1. Cr7Ir [I4/mmm]: PET-OMat-S (machine-learned potential) lowest optical phonon at the zone centre (negative if imaginary) 112.8 cm⁻¹
2. TlHCl [I4/mmm]: WC lowest optical phonon at the zone centre (negative if imaginary) 25.75 cm⁻¹
3. AgCuIn2Te4 [I-42m], -1% biaxial strain in the (001) plane: N12 lowest optical phonon at the zone centre (negative if imaginary) 40.06 cm⁻¹
4. ordered Ga0.5Al0.5N [R-3m, no. 166]: r²SCAN lowest optical phonon at the zone centre (negative if imaginary) 191.5 cm⁻¹
5. B2 RhAl [Pm-3m, no. 221], -2% (110) biaxial strain: GGA-PBEsol lowest optical phonon at the zone centre (negative if imaginary) 278.2 cm⁻¹
6. double perovskite NaLa2TaO6, under uniaxial strain of +3% in the [100] direction, other dimensions fixed: r²SCAN lowest optical phonon at the zone centre (negative if imaginary) 54.93 cm⁻¹, mean electronic relative permittivity 4.173, long-wavelength refractive index (mean over directions) 2.043
7. Mg6SeTe5 [R3, no. 146], +1% (10-10) biaxial strain: r²SCAN lowest optical phonon at the zone centre (negative if imaginary) 43.93 cm⁻¹
8. Sc6O [P-31m, no. 162], -1.5% [0001] uniaxial strain: SevenNet-l3i5 (machine-learned potential) lowest optical phonon at the zone centre (negative if imaginary) 127.6 cm⁻¹